DFT results

Formula	Case	Theory	Remark	Calculated slab band gap before the recoil [eV]
F,H-passivated AlN(10-10) (1 F per outermost Al, 1 H per outermost N)	recoil ejection of F from the surface, F recoil perpendicular to and away from the surface, outermost site, 1 F–Al surface bond, cell area 0.93 nm², 0 K	DFT-r2SCAN	on a coarse k-mesh that may miss the band edges	5.30